DFT results

zincblende gallium monophosphide (space group F4̄3m, No. 216)
functional: DFT (PBEsol)
lattice constant a: 5.437 Å
lab value: a = 5.449 Å (zincblende)